Q: What does vdW-DF-C09 give for CuMoF₆ in R3̄?
A: The density of states within about 0.2 eV of the Fermi level is 0.720 states/eV per atom, the spin polarisation near the Fermi level is 100 % and the largest spin moment on one atom is 1.030 μB.

Task: estimate the r2SCAN+rVV10 result for Ge₂Sn₃ZnO₆ in P4mm (under 2 GPa pressure).
Answer: volume 15 Å³/atom

Task: estimate the DFT (LDA) result for YScIn₂N₄ in I4̄m2.
Answer: hole mass (harmonic mean over directions) 0.764 m_e

Q: What does DFT-r2SCAN give for Lu3PBi2 in P-3m1 (-0.75% biaxial strain in the (0001) plane)?
A: The density of states within about 0.2 eV of the Fermi level is 0.192 states/eV per atom, the energy relative to the unstrained cell is 1.479 meV/atom and the mean in-plane stress, positive in tension is -0.910 GPa.

Task: estimate the PBEsol+DMFT result for Fe₆Co₂PtNi in P4mm.
Answer: largest lasting moment of a d shell in the paramagnet 2.604 μB and largest instantaneous moment of a d shell 2.817 μB

Q: What does SCAN give for CsK₂TlCl₄ in P2/m?
A: The energy of formation is -1.9 eV/atom.

Task: estimate the DFT-r2SCAN result for Cu3Sn in P63/mmc (+2.4% biaxial strain in the (11-20) plane).
Answer: density of states within about 0.2 eV of the Fermi level 0.274 states/eV per atom, energy relative to the unstrained cell 6.486 meV/atom and mean in-plane stress, positive in tension 3.306 GPa

Q: What does PBEsol+DMFT give for TaRhCoPt in Pmmm (-1% uniaxial deformation along [001])?
A: The theoretical band gap is 0.0 eV.